DFT results

DFT (r2SCAN) predicts that a V_N–F pair near the Al₂SiO₅/GaN(0001) heterointerface (1.5 Å into the GaN from interface 1, the Ga face, (0001), of GaN against Al2SiO5) (remark: one site in one model; the defect moves or rebonds away from this site; its depth differs with its charge; not checked against measurements) has a binding energy (positive if bound) relative to interstitial F 5.1 Å into the GaN (Fermi level at the CBM of GaN) of 2.80 eV.